Simulation summary

According to DFT (r2SCAN), GaBN2 (space group P-4m2) has a calculated Eg (direct) of 3.941 eV.
At the hybrid DFT (HSE06) level, cubic KAt (space group F-43m) shows a calculated Eg (direct) of 4.151 eV and an energy relative to the rock-salt phase of 96.07 meV atom⁻¹.
According to HSEsol, AgScSeS (space group R3m) (on the lattice of AgInSeS) has a calculated Eg (direct) of 2.720 eV.
According to hybrid DFT (HSE06), tetragonal PbCs2F2I4 (space group I4/mmm) has a calculated Eg (direct) of 1.303 eV.
According to RS-DDH, orthorhombic PdK2S2 (space group Pbam) has a calculated Eg (direct) of 2.981 eV.
According to DFT (r2SCAN), FrRbNaSb (space group P-3m1) has a calculated Eg (direct) of 0.598 eV.
According to hybrid DFT (HSE06), orthorhombic SnTi2PbO6 (space group Amm2) (-1.5% [100] uniaxial strain) has a calculated Eg (direct) of 2.635 eV, a strain-induced change in total energy of 1.145 meV atom⁻¹ and a σ_uniaxial (tensile > 0) of -1.846 GPa.
At the optB88-vdW level, monoclinic CdMgSn2Pb2S6 (space group C2) (using the Pb2Sn2MgCdSe6 cell parameters) (remark: doubtful: a control may not isolate what it is meant to, or may not be quite as described) shows a calculated Eg (direct) of 1.014 eV.